DFT results

At the r²SCAN level, SrScAsH2 in Cmcm (600 K) shows a κ_L ∥ a (within one 100 nm grain) of 5.0 W/m·K, a grain-interior phonon thermal conductivity parallel to b at 100 nm grain size of 2.4 W/m·K and a lattice thermal conductivity along the c axis within a single 100 nm grain of 3.9 W/m·K. According to r²SCAN, pyrochlore La2Sn2O7 (remark: without LO-TO splitting) has a top zone-centre optical mode of 686 cm^-1.